Compound	Symmetry	System	Theory	Remark	Result
α-quartz SiO2	P3221	P on Si's site next to a vacancy of O, charge +1, atom: Si with 3 O at 1.59 to 1.61 Å and 1 P at 2.42 Å, 1.2 Å from the defect	r2SCAN meta-GGA	-	ground-state Bader charge of Si 3.04 e; defect-induced change in the Bader charge on silicon -0.19 e
C2/m β-Ga2O3 with 2.5% Sn substitution on the Ga sublattice (9.5×10²⁰ dopants/cm³)	-	charge-neutral periodic doping, site bonded to 6 oxygen atoms, cell fixed to the undoped r2SCAN lattice, no spin-orbit interaction	TASK on r2SCAN geometries	not checked against measurements	EF relative to the CB edge 0.954 eV
InGaZnO4 in the amorphous phase	-	O atom (bonded to 2 In, 1 Ga and 1 Zn; 2.57 Å from the defect) at an O vacancy holding two H (charge +2; as one H on metal and a hydroxyl; the missing O was bonded to 3 In and 1 Zn; nearest metals Zn at 1.7 Å, In at 2.2 Å, In at 2.3 Å, In at 2.5 Å and Zn at 3.0 Å)	r2SCAN meta-GGA	such values missed their lab check; a learned potential made the glass	¹⁷O quadrupolar coupling constant C_Q 3.81 MHz; electric-field-gradient (EFG) asymmetry η 0.53
monoclinic hafnia	No. 14	Mo in an interstitial position, total spin moment of 1 μB in the -3 charge state and 0 μB in the -4 charge state	HISS	one charge is never the lowest (negative U); this method missed its lab check	trap level Et − Ev (4-/3-) 6.38 eV; trap depth Ec − Et (4-/3-) 0.20 eV
reaction CH2NH* → CH2N* + H* on Si-terminated ZrSi2(021) (axes c < a < b)	-	-	optB88-vdW//rev-vdW-DF2	not checked against measurements	reaction energy with each species adsorbed separately -0.41 eV
the reaction SiH2I* → SiHI* + H* on Si-terminated tetragonal WSi2(112)	-	-	optB88-vdW//rev-vdW-DF2	the same calculation in rev-vdW-DF2 missed its lab check	barrier height from the adsorbed reactant to the transition state 0.53 eV
the reaction Ti(CH3NCH2)(N(CH3)2)2(Cp)* → Ti(N(CH3)2)2(Cp)* + CH3NCH2* on N/Ti-terminated TiN(100)	-	-	r2SCAN+rVV10//rev-vdW-DF2	the same calculation in rev-vdW-DF2 missed its lab check	barrier height from the adsorbed reactant to the transition state 1.66 eV
amorphous In-Ga-Zn oxide (In:Ga:Zn = 2:1:2)	-	O atom (bonded to 1 In, 1 Ga and 1 Zn; 3.48 Å from the defect) at interstitial H (charge -1; as H on metal; nearest metals Zn at 1.6 Å, Ga at 1.8 Å, In at 3.0 Å, Zn at 3.5 Å and In at 3.5 Å)	r2SCAN meta-GGA	not checked against measurements; a learned potential made the glass; usually not the lowest form at this charge; includes a lasting rearrangement of the glass; without the cell's charged background, about 0.2 eV higher per unit of positive charge; with the core hole its sign may differ	O 1s binding energy shift without final-state effects, relative to the O average in the defect-free film -0.21 eV; O 1s binding energy shift without final-state effects, relative to the same atom in the absence of the defect -0.23 eV
O vacancy in freestanding monolayer BiOCl	-	-	r2SCAN+rVV10 + SOC	such values missed their lab check	trap level Et − Ev (0/2+) 1.87 eV; trap depth Ec − Et (0/2+) 0.98 eV; absolute (+2/0) transition level (vacuum level = 0) -5.87 eV; trap level Et − Ev (2-/0) 2.87 eV; trap depth Ec − Et (2-/0) -0.02 eV; absolute (0/-2) transition level (vacuum level = 0) -4.87 eV
iPrOH adsorbed on bare rutile SnO2(110)	-	undissociated, 0.78 molecules/nm²	HSE06-D3//r2SCAN+rVV10	depends on the slab's thickness	adsorption energy E_ads (negative = exothermic) -2.06 eV
short-circuited RuAl/BaTiO3/RuAl (001) heterostructure with Ru-terminated RuAl and with BaTiO3 in the tetragonal P4mm phase	-	thickness 17 cation planes, terminated by BaO, RuAl in the CsCl structure strained to match the ferroelectric, abrupt junctions, single-domain state	PBEsol on r2SCAN+rVV10 geometries	the same calculation in HSE06 missed its lab check; the electrode is strained by up to 5.9%; carriers spilled into the film in r2SCAN+rVV10, so barriers and fields reflect a pinned band edge, not the interface	electron Schottky barrier height with polarization pointing away from the interface -0.02 eV; Schottky barrier for electrons ΦBn (P toward the contact) -0.20 eV; EF − EV at the interface that the polarisation points away from 1.84 eV; Schottky barrier for holes ΦBp (P toward the contact) 2.02 eV
clean Mo(110) surface	-	reaction Hf(NMe2)4 → C8H23HfN4* + H* (by C-H scission; Hf(NMe2)4 = tetrakis(dimethylamido)hafnium) at a full inhibitor layer of acetylacetone (enol) (bound by Hacac → C5H7O2* + ½ H2; 3.3 per nm²), 10 Pa gas pressure, 1.54 nm² cell	transition-state theory on r2SCAN+rVV10	not checked against measurements; a product has no bond to the surface, and might desorb; assumes that the H is carried off; with estimated vibrations	log10 of the net rate per site in s⁻¹ at 150 °C, ignoring competing reactions -23.4; log10 of the net rate per site in s⁻¹ at 250 °C, ignoring competing reactions -20.1; log10 of the net rate per site in s⁻¹ at 350 °C, ignoring competing reactions -17.8
surface reaction CH3(a) → CH2(a) + H(a) over CoSi2(110)	-	-	non-spin-polarized r2SCAN+rVV10//rev-vdW-DF2	the same calculation in rev-vdW-DF2 missed its lab check; these minima needn't be the lowest	forward barrier height from the neighbouring reactant-side minimum to the transition state 0.610 eV; transition-state energy relative to the local minimum just after it on the reaction path 0.329 eV
amorphous In-Ga-Zn oxide (In:Ga:Zn = 4:2:3)	-	O atom (bonded to 2 In and 1 Ga; 2.62 Å from the defect) at an O vacancy holding two H (charge +2; as one H on metal and a hydroxyl; the missing O was bonded to 3 In; nearest metals In at 2.1 Å, In at 2.5 Å, Zn at 2.8 Å, In at 2.9 Å and Zn at 3.4 Å)	HSE06 on r2SCAN geometries	such values missed their lab check; a learned potential made the glass	¹⁷O quadrupolar coupling constant C_Q 5.92 MHz
Rh interstitial in hydrogenated amorphous silicon carbonitride (a-SiCN:H, 39 at.% H)	-	charge q = -1, EF − E_VBM = Eg/2, mean of the per-cell minimum-energy sites	PBEsol on r2SCAN geometries	not checked against measurements; the glass is a bond-switching model	heat of solution relative to bulk Rh 1.68 eV; solution energy relative to a free Rh atom -5.00 eV
the gas-phase dissociation AsClBr2 → AsBr2 + Cl	-	-	r2SCAN-D4//ωB97X-D3(BJ)	not checked against measurements	bond cleavage energy at 0 K 3.11 eV
bare β-Ga2O3(010)	-	reaction HfCl4 → HfCl3* + Cl* (dissociative adsorption), 1.37 nm² slab cell	r2SCAN+rVV10	not checked against measurements	adsorption energy of the reactant before it reacts (negative values mean binding) -3.89 eV; reaction energy relative to the separated reactants -4.08 eV; reaction energy at the most stable site found, from separated reactants to product -4.58 eV
free-standing (110) slab of monoclinic (P21/c) ZrO2 with 8 cation layers	-	after adsorption of 1 HCl per 39 Å² on each of the two surfaces	one-shot HSE06 on r2SCAN+rVV10 orbitals and geometries	not checked against measurements	surface energy (mean of both faces, relative to the crystal and free HCl at 0 K) 0.47 J/m^2; ΔE vs. bulk m-phase (P21/c) and free HCl at 0 K 141.7 meV per cation; ΔE_ads per HCl vs. the bare slab (exothermic if negative) -2.168 eV
(40-45) twin interface in TaN (WC type)	-	-	DFT (PBEsol)	not checked against measurements; a lower structure may exist	interfacial energy of the grain boundary 2.480 J/m^2
Ir(CH2CHCH2)3 on Ir(211)	-	-	optB88-vdW//rev-vdW-DF2	the same calculation in rev-vdW-DF2 missed its lab check on binding energies	free energy of adsorption with harmonic vibrational contributions at 200 °C and 10 Pa -3.90 eV; free energy of adsorption with harmonic vibrational contributions at 300 °C and 10 Pa -3.58 eV; free energy of adsorption with harmonic vibrational contributions at 400 °C and 10 Pa -3.27 eV
boron atom replacing sulfur in a free-standing 1T-HfS2 monolayer	-	-	r2SCAN+rVV10	one charge is never the lowest in HSE06 (negative U); such values missed their lab check	trap level Et − Ev (2-/-) 1.82 eV; trap depth Ec − Et (2-/-) -0.19 eV; absolute (-1/-2) transition level (vacuum level = 0) -4.89 eV
the reaction H2* + O* → OH* + H* on Ru(0001) precovered with 11.8 O per nm²	-	1.02 nm² cell	harmonic transition-state theory on optB88-vdW//rev-vdW-DF2	the same calculation in rev-vdW-DF2 missed its lab check on clean surfaces' barriers	base-10 logarithm of the per-site reverse rate constant in s⁻¹ at 300 °C and unit coverages 0.8
gas-phase dissociative ionization e⁻ + AlMeBr2 → AlBr2 + CH3⁺ + 2 e⁻	-	-	B2GP-PLYP-D3(BJ)//ωB97X-D3(BJ)	not checked against measurements	0 K thermochemical threshold energy 13.19 eV
cleavage of iodine from surface-bound SiI3, with SiI2 and I both staying adsorbed, on NbSi2(10-12) terminated by silicon	-	-	harmonic transition-state theory on r2SCAN+rVV10//rev-vdW-DF2	the same calculation in rev-vdW-DF2 missed its lab check on barriers; the surface itself rearranges	base-10 logarithm of the per-site reverse rate constant in s⁻¹ at 300 °C and unit coverages 4.0